Calculated properties

## Ta2NbVO10 (Pm)
DFT (PBEsol) results
volume: 16.5 A^3/atom

## Al1 B3 Ga2 N6 (Cm)
DFT (PBEsol) results
volume: 8.4 A^3/atom